First-principles data

ordered In0.5Al0.5As0.5Sb0.5 in #160; DFT-PBEsol; softest optical mode frequency at q = 0 (negative if unstable): 44.03 cm-1
ReW2NbSe8 in #156, applied [11-20]–[1-100] shear of +4.5%; DFT (LDA); magnetic moment: 0.0 μB/atom
Ge2BiSb3Te8 in #160, biaxially strained by -1.5% in the (0001) plane; rev-vdW-DF2; strain energy: 3.191 meV/atom; mean in-plane stress σ∥ (positive = tensile): -1.087 GPa
V6MnPb2O18 in #146; PBE+U; magnetic moment: 0.2 μB/atom
PbCl2, two-dimensional crystal; DFT-HSE06; ionization potential: 7.9 eV
AlGa5Sb6 in #156, at 6 GPa; r2SCAN+rVV10; computed energy band gap: 0.9 eV
VTiHf2N4 in #99, at 8 GPa; DFT-PBEsol; average volume per atom: 10 Å³/atom
Pt in Fm-3m; DFT-r2SCAN; electronic density of states near the Fermi level (within about 0.2 eV): 1.750 states/eV per atom; average band velocity magnitude at EF: 4.360 10⁵ m/s
AlYSc2N4 in #12; DFT-PBE; softest optical mode frequency at q = 0 (negative if unstable): -107.2 cm-1
Mg2AsCl in #156, biaxially strained by -1.2% in the (0001) plane; PBE+D3(BJ); computed energy band gap: 1.3 eV
La2MgO4 in #139; DFT (LDA); computed energy band gap: 2.3 eV
Ca2AgSn in Amm2, -1.6% uniaxial strain along [001]; DFT-PBEsol (remark: doubtful); strain energy: 1.579 meV/atom
cubic perovskite HgCsF3, biaxially strained by -1.2% in the (001) plane; HSE06@PBE; computed energy band gap: 2.5 eV
Pd in Fm-3m; DFT-r2SCAN; density of states at the Fermi level: 2.275 states/eV per atom; average band velocity magnitude at EF: 2.749 10⁵ m/s
Nb6CN5 in #12; optB88-vdW (remark: doubtful: the cells may differ in a second way, such as a distortion that only some of them made, so their differences needn't come from the stated change); electronic density of states near the Fermi level (within about 0.4 eV): 0.387 states/eV per atom
ordered SnSe0.5Te0.5 in #166; PW91; computed energy band gap: 0.0 eV